Simulation summary

r2SCAN+U gives orthorhombic KCuHfF7 (Cmcm) a quadrupole coupling size (Cu) of 118 MHz, a highest NQR line (Cu) of 64.0 MHz, a field gradient Vzz (Hf) of -19.9 ×10²¹ V/m², a field gradient's asymmetry (Hf) of 0.62, a quadrupole coupling size (Hf) of 1625 MHz and a highest NQR line (Hf) of 334 MHz.